DFT results

r²SCAN predicts that diamond (Fd-3m) with Tl on 1.56% of the C sites (2.8×10²¹ cm⁻³) (periodic array of neutral dopants, at the undoped r2SCAN lattice, no spin-orbit coupling) (remark: not checked against measurements; the valence band edge is ill-defined) has a calculated mean energy of the majority-spin Tl p level in the gap (above the valence band edge) of 0.55 eV, a calculated bottom of the majority-spin Tl p level in the gap (above the valence band edge) of 0.22 eV, a calculated top of the majority-spin Tl p level in the gap (above the valence band edge) of 0.91 eV, a filling of the majority-spin Tl p level in the gap of 100 % and a share on Tl of the majority-spin Tl p level in the gap of 27 %.